Q: What does DFT-PBEsol give for magnesium zinc cadmium selenide (Mg2ZnCd3Se6) (P1)?
A: The electron effective mass is 0.12 mₑ.

Task: estimate the HLE17 result for Ca2BN2H (R-3m).
Answer: electron effective mass 2.41 mₑ

Q: What does vdW-DF2 give for yttrium scandium indium nitride (YScIn2N4) (Cm)?
A: The electron effective mass is 0.15 mₑ.

Q: What does DFT-PBEsol give for ScRbPH (P63mc)?
A: The electron effective mass is 1.74 mₑ.

Task: estimate the r2SCAN+D3(BJ)-ATM result for Al4SiO8 (C2/m).
Answer: electron effective mass 0.41 mₑ

Q: What does DFT-r2SCAN give for CsSrP (P4/nmm)?
A: The electron effective mass is 0.28 mₑ.

Q: What does MS0 give for Ba3OS2 (P-3m1)?
A: The electron effective mass is 0.48 mₑ.

Task: estimate the DFT-PBEsol result for La2SeSHF (P3m1) (periodic 1/1 multilayer).
Answer: electron effective mass 0.40 mₑ

Task: estimate the r2SCAN+D3(BJ)-ATM result for Fr6O2IBr (P-6m2).
Answer: electron effective mass 0.28 mₑ

Task: estimate the DFT-PBEsol result for calcium thallium indium chloride (CaTlInCl4) (Cm).
Answer: electron effective mass 0.61 mₑ

Q: What does SCAN give for SrLiN (I4mm)?
A: The electron effective mass is 0.25 mₑ.

Q: What does MS2 give for Rb2CdZnF6 (Fm-3m)?
A: The electron effective mass is 0.43 mₑ.

Task: estimate the BEEF-vdW result for Zn3PbSe2Te2 (Pm).
Answer: electron effective mass 0.18 mₑ

Q: What does DFT-r2SCAN give for ZrKCs2OCl5 (I4mm) (remark: doubtful)?
A: The electron effective mass is 2.05 mₑ.

Q: What does DFT-r2SCAN give for strontium yttrium silver telluride (SrYAgTe3) (Cmcm)?
A: The electron effective mass is 0.62 mₑ.

Task: estimate the DFT-PBEsol result for Cd2ZnBeS2Se2 (Pm).
Answer: electron effective mass 0.15 mₑ